Simulation summary

fcc iridium, +3% (110) biaxial strain | DFT (LDA) | D(E) averaged from about 0.2 eV below to about 0.2 eV above E_F: 0.955 states/eV per atom | Fermi velocity averaged over the Fermi surface: 7.567 10⁵ m/s | ΔE vs. the undeformed cell: 61.92 meV atom⁻¹ | average in-plane normal stress (+ tensile, − compressive): 22.51 GPa
orthorhombic tantalum vanadium silicide TaV₂Si₆ in C222, no. 21, +3% equibiaxial strain in (001), other strain components zero | DFT (r2SCAN) | D(E) averaged from about 0.2 eV below to about 0.2 eV above E_F: 0.425 states/eV per atom | ΔE vs. the undeformed cell: 30.52 meV atom⁻¹ | average in-plane normal stress (+ tensile, − compressive): 11.48 GPa
orthorhombic intermetallic Sr₄AuZn₃ in Pmm2, no. 25, -1% (001) biaxial strain | DFT (r2SCAN) | D(E) averaged from about 0.2 eV below to about 0.2 eV above E_F: 0.732 states/eV per atom | ΔE vs. the undeformed cell: 0.721 meV atom⁻¹ | average in-plane normal stress (+ tensile, − compressive): -0.421 GPa
Hf2W7 in P-3m1 | optPBE-vdW | D(E) averaged from about 0.2 eV below to about 0.2 eV above E_F: 0.708 states/eV per atom
orthorhombic intermetallic Mn₄FeNi₃ in Pmmm, no. 47, +2% uniaxial deformation along [010], cell otherwise fixed | DFT (PBEsol) | D(E) averaged from about 0.2 eV below to about 0.2 eV above E_F: 0.900 states/eV per atom | electron spin polarization in an energy window around E_F: 6.61 % | maximum spin magnetic moment on a single atom: 3.433 Bohr magnetons | ΔE vs. the undeformed cell: 4.045 meV atom⁻¹ | uniaxial stress (tension positive): 5.700 GPa
tetragonal intermetallic Rh₃Co₅ in I4̄m2, no. 119 | DFT (r2SCAN) | D(E) averaged from about 0.2 eV below to about 0.2 eV above E_F: 0.828 states/eV per atom | electron spin polarization in an energy window around E_F: -52.12 % | maximum spin magnetic moment on a single atom: 2.158 Bohr magnetons
rhombohedral intermetallic NiAu₂Sn₄ in R3̄m, no. 166, keeping the PdAu₂Sn₄ lattice | HSE12s | D(E) averaged from about 0.2 eV below to about 0.2 eV above E_F: 0.371 states/eV per atom
cubic intermetallic Mn₂CoMg in F4̄3m, no. 216 | r²SCAN+rVV10 (remark: not the ground state) | D(E) averaged from about 0.2 eV below to about 0.2 eV above E_F: 1.095 states/eV per atom | Fermi velocity averaged over the Fermi surface: 2.418 10⁵ m/s | electron spin polarization in an energy window around E_F: -66.73 % | maximum spin magnetic moment on a single atom: 3.759 Bohr magnetons
cubic yttrium thallium carbide Y₃TlC in Pm3̄m, no. 221, keeping the Sc₃TlC lattice | DFT (PBEsol) | D(E) averaged from about 0.2 eV below to about 0.2 eV above E_F: 0.254 states/eV per atom | Voigt–Reuss–Hill shear modulus: 102.5 GPa | aggregate Young's modulus Y (VRH): 259.0 GPa | C11: 345.6 GPa | C12: 101.7 GPa | C44: 91.20 GPa
rhombohedral intermetallic Pt₅Ni₃ in R3̄m, no. 166 | DFT (r2SCAN) (remark: doubtful) | D(E) averaged from about 0.2 eV below to about 0.2 eV above E_F: 0.741 states/eV per atom
Pt4Si in P4/nmm | DFT (r2SCAN) | D(E) averaged from about 0.2 eV below to about 0.2 eV above E_F: 0.535 states/eV per atom
tetragonal intermetallic AuAg₄ in I4/mmm, no. 139 | hybrid DFT (HSE06) | D(E) averaged from about 0.2 eV below to about 0.2 eV above E_F: 0.202 states/eV per atom
tetragonal gallium bismuth antimonide Ga₄Bi₃Sb in I4mm, no. 107, keeping the In₄Bi₃Sb lattice | DFT (r2SCAN) (remark: doubtful: it relaxed to a cell whose proportions differ from the given one's by over 8%) | D(E) averaged from about 0.2 eV below to about 0.2 eV above E_F: 0.387 states/eV per atom | C11: 11.42 GPa | C12: 13.45 GPa | C13: 2.62 GPa | C33: 4.11 GPa | C44: -14.17 GPa
tetragonal uranium platinum carbide U₂PtC₂ in I4/mmm, no. 139 | DFT (LDA) | D(E) averaged from about 0.2 eV below to about 0.2 eV above E_F: 1.834 states/eV per atom | electron spin polarization in an energy window around E_F: 59.11 % | maximum spin magnetic moment on a single atom: 0.778 Bohr magnetons
monoclinic intermetallic AuAg₂Bi₄ in C2/m, no. 12 | WC | D(E) averaged from about 0.2 eV below to about 0.2 eV above E_F: 0.397 states/eV per atom
orthorhombic intermetallic BaAu₂AlGa in Pmm2, no. 25, sheared by +3.6% between the [010] and [001] axes | SOGGA11 | D(E) averaged from about 0.2 eV below to about 0.2 eV above E_F: 0.579 states/eV per atom
tetragonal intermetallic W₅Cu in P4/mmm, no. 123 | r²SCAN+rVV10 | D(E) averaged from about 0.2 eV below to about 0.2 eV above E_F: 0.525 states/eV per atom
orthorhombic manganese mercury sulfide Mn₃HgS₄ in Pmm2, no. 25 | WC (remark: not the ground state) | D(E) averaged from about 0.2 eV below to about 0.2 eV above E_F: 0.086 states/eV per atom | electron spin polarization in an energy window around E_F: -35.38 % | maximum spin magnetic moment on a single atom: 4.260 Bohr magnetons
Ni5AlSe2 in I4/mmm, +2.25% biaxial strain in the (001) plane | TASK | D(E) averaged from about 0.2 eV below to about 0.2 eV above E_F: 0.556 states/eV per atom
SrCuF6 in C2/m, on the lattice of CaCuF6 | DFT (r2SCAN) | D(E) averaged from about 0.2 eV below to about 0.2 eV above E_F: 0.496 states/eV per atom
tetragonal intermetallic TaCo₂Al₅ in I4/mmm, no. 139, external pressure of 6 GPa | DFT (r2SCAN) | D(E) averaged from about 0.2 eV below to about 0.2 eV above E_F: 0.148 states/eV per atom
monoclinic magnesium tin arsenide MgSnAs₂ in Cm, no. 8 | HSEsol | D(E) averaged from about 0.2 eV below to about 0.2 eV above E_F: 0.032 states/eV per atom
monoclinic silver bismuth thallium selenide Ag₂BiTlSe₄ in C2/m, no. 12 | DFT (r2SCAN) | D(E) averaged from about 0.2 eV below to about 0.2 eV above E_F: 0.344 states/eV per atom
tetragonal intermetallic CuFeBi in P4/nmm, no. 129, +1.6% [001] uniaxial strain | DFT (LDA) | D(E) averaged from about 0.2 eV below to about 0.2 eV above E_F: 0.490 states/eV per atom | electron spin polarization in an energy window around E_F: -13.87 % | maximum spin magnetic moment on a single atom: 2.335 Bohr magnetons | orbital magnetic moment of the most magnetic element: 0.120 Bohr magnetons | ΔE vs. the undeformed cell: 0.938 meV atom⁻¹ | uniaxial stress (tension positive): 1.188 GPa